DFT results

We ran HSE06 on LiAgMgCl4 (space group Imma, #74) and found that its calculated band gap is 4.80 eV. We ran r²SCAN+rVV10 on K3CuS2 (space group R-3c) and found that its mean Bader basin volume (K) is 23.6 Å³, its mean Bader basin volume (Cu) is 25.3 Å³ and its mean Bader basin volume (S) is 40.8 Å³. As measured, Nd2O3 (P-3m1) has a refractive index of 1.95 (at 2000 nm). We ran r²SCAN shifted to the HSE06 gap on neodymium sesquioxide (Nd2O3) (space group P-3m1, #164) and found that its refractive index at long wavelengths is 2.03, its electronic permittivity is 4.11, its refractive index at 589 nm is 2.07, its birefringence at long wavelengths is 0.031, its birefringence at 589 nm is 0.032 and its Abbe number is 40. When RaCm2Si2S8 (space group Cc, #9) is calculated with r²SCAN+rVV10, the volume is 24.5 Å³ per atom. We ran r2SCAN on CrPuS3 (space group Pnma) and found that its mean Bader charge (Cr) is 1.39 e, its mean Bader charge (Pu) is 1.82 e and its mean Bader charge (S) is -1.07 e. When Ba6TeS5 (space group C2/m, #12) is calculated with HSE06, the calculated least direct gap is 2.93 eV, the calculated band gap with spin-orbit coupling is 2.65 eV and the calculated least direct gap with spin-orbit coupling is 2.77 eV. When Hf3Zr2Sn (space group Cmmm, #65) is calculated with r2SCAN, the field gradient Vzz (Zr) is 3.64 ×10²¹ V/m², the field gradient's asymmetry (Zr) is 0.74, the quadrupole coupling size (Zr) is 15.5 MHz, the highest NQR line (Zr) is 4.28 MHz, the field gradient Vzz (Sn) is 1.36 ×10²¹ V/m² and the field gradient's asymmetry (Sn) is 0.38. We ran r2SCAN on Zr6VRh5 (space group Immm, #71) and found that its formation energy is -0.68 eV per atom. We ran r²SCAN+rVV10 on Cs3RbAu (space group Cmcm, #63) and found that its field gradient Vzz (Rb) is -1.80 ×10²¹ V/m², its field gradient's asymmetry (Rb) is 0.11, its quadrupole coupling size (Rb) is 5.80 MHz and its highest NQR line (Rb) is 2.90 MHz. We ran r2SCAN on NaLi3MnH6 (space group R-3m, #166) and found that its largest spin moment within a sphere is 0.76 μB. When Ti4Ga2AlGe5 (space group I-4m2, #119) is calculated with r2SCAN, the absorption of a small sphere in water (400 to 700 nm) is 10 μm²/μm³ and the absorption of a small sphere in water (700 to 1350 nm) is 4.7 μm²/μm³. We ran r2SCAN on ordered AgGa0.5Al0.5O2 (space group I-4, #82) and found that its electron density of states mass is 0.31 m_e, its effective density of conduction states at 300 K is 4.2e+18 per cm³, its distance to the next conduction band is 4.92 eV, its hole mass is 3.4 m_e, its hole density of states mass is 12 m_e and its effective density of valence states at 300 K is 1.1e+21 per cm³. We ran r2SCAN on Ni9Ge2Sb (space group P4/mmm, #123) and found that its electrons per atom (filled shells, Ni 3d) is 8.9, its band centre from the Fermi level (filled shells, Ni 3d) is -2.11 eV, its electrons per atom (filled shells, Ge 4s) is 1.5, its band centre from the Fermi level (filled shells, Ge 4s) is -9.97 eV, its electrons per atom (filled shells, Ge 4p) is 3.0 and its band centre from the Fermi level (filled shells, Ge 4p) is -5.05 eV. We ran r²SCAN+rVV10 on C12H23PSe (space group P-1) and found that its volume is 8.3 Å³ per atom. We ran r²SCAN+rVV10 on VS4I (space group P-1) and found that its states at the Fermi level per eV per atom of its element (V 3d) is 1.29, its states at the Fermi level per eV per atom of its element (S 3p) is 0.10 and its states at the Fermi level per eV per atom of its element (I 5p) is 0.15. We ran r²SCAN+U on dibarium ferrite (Ba2Fe2O5) (space group C2/c, #15) and found that its volume is 16.2 Å³ per atom.